Computed values

Ca2BiSbO6 in P21/m was studied in r2SCAN, where its shortest Sb–O bond length equals 1.97 Å, its shortest Bi–O bond length equals 2.22 Å and its shortest Ca–O bond length equals 2.23 Å. KMgCoCl6 in P312 was studied in r²SCAN+U+rVV10, where its shortest Co–Cl bond length equals 2.27 Å, its shortest Mg–Cl bond length equals 2.47 Å and its shortest K–Cl bond length equals 3.07 Å. Within r²SCAN+rVV10, Ca(XeF2)4(AsF6)2 in P21 is found to have a shortest As–F bond length of 1.72 Å, a shortest Xe–F bond length of 1.98 Å and a shortest Ca–F bond length of 2.28 Å. Within r2SCAN, Mg3Au4Zn4 in Immm is found to have a shortest Au–Zn bond length of 2.61 Å and a shortest Mg–Au bond length of 2.74 Å. La5Cu4As4O4Cl2 in I4/mmm was studied in r2SCAN, where its shortest La–O bond length equals 2.38 Å, its shortest Cu–As bond length equals 2.42 Å, its shortest La–As bond length equals 3.18 Å and its shortest La–Cl bond length equals 3.19 Å. Within r²SCAN+rVV10, Cs2NaCmAt6 in Fm-3m is found to have a closest curium–astatine separation of 3.13 Å, a shortest Na–At bond length of 3.13 Å and a shortest Cs–At bond length of 4.43 Å. Within r2SCAN, Sr3In2(SeO3)6 in R-3c is found to have a shortest Se–O bond length of 1.67 Å, a shortest In–O bond length of 2.15 Å and a shortest Sr–O bond length of 2.57 Å. V2Ga in Pnma was studied in r2SCAN, where its shortest V–Ga bond length equals 2.50 Å and its nearest-neighbour V–V distance equals 2.62 Å. Sr2Pt in Fm-3m was studied in r2SCAN, where its shortest Sr–Pt bond length equals 3.18 Å. NaCaTmBr6 in P-31c was studied in r²SCAN+rVV10, where its shortest Tm–Br bond length equals 2.75 Å, its shortest Ca–Br bond length equals 2.87 Å and its shortest Na–Br bond length equals 2.97 Å. MoO(P2O7) in P21/c was studied in r2SCAN, where its shortest P–O bond length equals 1.45 Å and its shortest Mo–O bond length equals 1.65 Å. Within r2SCAN, ScNi4In8 in I4/mmm is found to have a shortest Ni–In bond length of 2.70 Å and a shortest Sc–In bond length of 2.99 Å. Within r²SCAN+rVV10, Pb2PaCl8 in C2/m is found to have a shortest Pb–Cl bond length of 2.60 Å and a shortest Pa–Cl bond length of 2.65 Å. Within r2SCAN, AuBe5-type UNi5 is found to have a nearest-neighbour Ni–Ni distance of 2.35 Å and a shortest U–Ni bond length of 2.78 Å. Within r2SCAN, Sr2Ag3AuSn4 in P-4m2 is found to have a shortest Ag–Sn bond length of 2.70 Å, a shortest Au–Sn bond length of 2.77 Å and a shortest Sr–Sn bond length of 3.55 Å. Within r²SCAN+U, Ba4Sr4Cu5Co3O24 in P1 is found to have a shortest Co–O bond length of 1.79 Å, a shortest Cu–O bond length of 1.92 Å, a shortest Sr–O bond length of 2.64 Å and a shortest Ba–O bond length of 2.72 Å. Within r2SCAN, Fe2VS4 in Cm is found to have a shortest Fe–S bond length of 2.31 Å and a shortest V–S bond length of 2.34 Å. Ca2MgSi2O7 in P-421m was studied in r2SCAN, where its shortest Si–O bond length equals 1.60 Å, its shortest Mg–O bond length equals 1.92 Å and its shortest Ca–O bond length equals 2.40 Å. Ca3P2F in C2/c was studied in r2SCAN, where its shortest Ca–F bond length equals 2.24 Å, its nearest-neighbour P–P distance equals 2.31 Å and its shortest Ca–P bond length equals 2.82 Å. TbPtIn in P-62m was studied in r2SCAN, where its shortest Pt–In bond length equals 2.77 Å and its shortest Tb–Pt bond length equals 3.02 Å. Within r2SCAN, NaTl3W2O8 in P-3m1 is found to have a shortest W–O bond length of 1.78 Å, a shortest Na–O bond length of 2.46 Å and a shortest Tl–O bond length of 2.48 Å. Pa8ZrS17 in C2/m was studied in r2SCAN, where its shortest Zr–S bond length equals 2.47 Å and its shortest Pa–S bond length equals 2.72 Å. TlCoCl3 in P63/mmc was studied in r²SCAN+U, where its shortest Co–Cl bond length equals 2.45 Å and its shortest Tl–Cl bond length equals 3.47 Å. Within r²SCAN+rVV10, C14H12N2O4S in P21 is found to have a shortest C–H bond length of 1.08 Å, a shortest O–N bond length of 1.22 Å, a nearest-neighbour C–C distance of 1.38 Å, a shortest O–S bond length of 1.44 Å and a shortest C–N bond length of 1.46 Å. NbRuZn4 in F-43m was studied in r2SCAN, where its nearest-neighbour Zn–Zn distance equals 2.44 Å, its shortest Nb–Zn bond length equals 2.87 Å and its shortest Ru–Zn bond length equals 2.87 Å. ErPdSi in Pmmn was studied in r2SCAN, where its shortest Pd–Si bond length equals 2.49 Å, its shortest Er–Pd bond length equals 2.86 Å and its shortest Er–Si bond length equals 2.94 Å. Within r²SCAN+rVV10, LaRhBi3 in Pbcm is found to have a shortest Rh–Bi bond length of 2.76 Å, a nearest-neighbour Bi–Bi distance of 3.15 Å and a shortest La–Bi bond length of 3.32 Å. Within r2SCAN, BaAu6Ge in R-3m is found to have a shortest Au–Ge bond length of 2.53 Å and a shortest Ba–Au bond length of 3.53 Å. Within r2SCAN, Zr4C2Te in R-3m is found to have a shortest Zr–C bond length of 2.31 Å and a shortest Zr–Te bond length of 2.98 Å. ZnPt2O6 in P-31m was studied in r2SCAN, where its shortest Pt–O bond length equals 1.98 Å and its shortest Zn–O bond length equals 2.11 Å. Within r²SCAN+rVV10, K2Sc2NpS6 in C2/m is found to have a shortest Sc–S bond length of 2.60 Å, a shortest Np–S bond length of 2.68 Å and a shortest K–S bond length of 3.13 Å. CdGaBO4 in I-4 was studied in r2SCAN, where its shortest B–O bond length equals 1.48 Å, its shortest Ga–O bond length equals 1.84 Å and its shortest Cd–O bond length equals 2.20 Å.